Simulation summary

Q: What does r2SCAN+D3(BJ) give for a nanosheet of α-platinum(IV) oxide (space group P-3m1) (1 layer)?
A: The mean distance to the nearest neighbour is 2.035 Å, the height between the outermost atoms is 1.896 Å and the lattice constant a is 3.119 Å.

Task: estimate the PBEsol result for a (100)-oriented HfTiGeSi3 surface (space group C2) (8.6 Å film).
Answer: mean distance to the nearest neighbour 2.535 Å, distance between the film's outermost nuclei 6.715 Å and shortest distance between two atoms 2.433 Å

Task: estimate the PBEsol result for a (100)-oriented CaMnBi2 surface (space group P4/nmm) (4.5 Å film) (remark: not the ground state).
Answer: mean distance to the nearest neighbour 2.900 Å, distance between the film's outermost nuclei 3.958 Å and shortest distance between two atoms 2.688 Å

Q: What does PBEsol give for a (100)-oriented NaLiAsPN4 surface (space group I-4) (4.9 Å film)?
A: The mean distance to the nearest neighbour is 1.789 Å, the distance between the film's outermost nuclei is 4.089 Å and the shortest distance between two atoms is 1.603 Å.

Q: What does r2SCAN give for the (100) face of lautite (CuAsS) (22.5 Å film)?
A: The mean distance to the nearest neighbour is 2.259 Å, the distance between the film's outermost nuclei is 20.93 Å and the shortest distance between two atoms is 2.217 Å.

Q: What does PBEsol give for a (10-10)-oriented Sc2GaN3 surface (space group P-3m1) (8.1 Å film)?
A: The mean distance to the nearest neighbour is 2.017 Å, the distance between the film's outermost nuclei is 7.035 Å and the shortest distance between two atoms is 1.900 Å.

Task: estimate the PBE result for a (010)-oriented CoNiGe2 surface (space group Pmc21) (6.0 Å film).
Answer: mean distance to the nearest neighbour 2.310 Å, distance between the film's outermost nuclei 4.502 Å and shortest distance between two atoms 2.291 Å

Task: estimate the PBEsol result for a (001)-oriented tantalum disilicide surface (space group I4/mmm) (12.2 Å film).
Answer: mean distance to the nearest neighbour 2.575 Å, distance between the film's outermost nuclei 10.38 Å and shortest distance between two atoms 2.523 Å

Task: estimate the r2SCAN result for a (010)-oriented Ga2AlAs3 surface (space group Imm2) (6.0 Å film).
Answer: mean distance to the nearest neighbour 2.438 Å, distance between the film's outermost nuclei 4.447 Å and shortest distance between two atoms 2.424 Å

Q: What does PBE give for a (100)-oriented W4BO surface (space group I-4m2) (6.5 Å film)?
A: The mean distance to the nearest neighbour is 2.136 Å, the distance between the film's outermost nuclei is 5.678 Å and the shortest distance between two atoms is 2.003 Å.

Task: estimate the PBEsol result for a (110)-oriented ScAlN2 surface (space group P4/mmm) (12.9 Å film).
Answer: mean distance to the nearest neighbour 2.089 Å, distance between the film's outermost nuclei 10.84 Å and shortest distance between two atoms 1.982 Å

Task: estimate the PBE result for a (10-10)-oriented PdNiSi surface (space group P-62m) (21.2 Å film).
Answer: mean distance to the nearest neighbour 2.365 Å, distance between the film's outermost nuclei 19.93 Å and shortest distance between two atoms 2.281 Å